Calculated properties

HSE03 gives the In2Ag2AuPd2(110) surface (space group C2/m) (thickness t = 11.3 Å) (remark: doubtful: it includes the strain energy of another functional's geometry) a surface energy of 1.0 J m⁻².